[PBEsol] cubic BN, point defect F_i, charge -1: d_F–B (4 nearest B) = 1.59 Å, longitudinal force constant ΦL(F–B) for the 4 B atoms nearest to F = -0.5 eV/Å², d_F–N (6 nearest N) = 1.96 Å, longitudinal force constant ΦL(F–N) for the 6 N atoms nearest to F = 20.0 eV/Å²